orthorhombic ordered Ba$_{0.5}$Sr$_{0.5}$Se$_{0.75}$Te$_{0.25}$ (Pmmm), (001) plane strained biaxially by -2% / PBEsol / direction-averaged hole mass m$_{h}$ (harmonic mean): 0.371 m0 / total energy per atom referenced to zero strain: 7.519 meV atom⁻¹ / ⟨σ$_{∥}$⟩ (tension positive): -1.665 GPa
orthorhombic Sc$_{2}$S$_{2}$Te (Immm), (001) plane strained biaxially by -1.5% / PET-MAD-S 1.6 (machine-learned potential) / total energy per atom referenced to zero strain: 4.456 meV atom⁻¹ / ⟨σ$_{∥}$⟩ (tension positive): -1.974 GPa
rhombohedral RbPrSe$_{2}$ (R$\bar{3}$m) / PBEsol+U+SOC / net spin moment: 0.5 Bohr magnetons per atom
CSe2 (P42/mnm), at 1 GPa / B1WC / calculated energy gap: 2.9 eV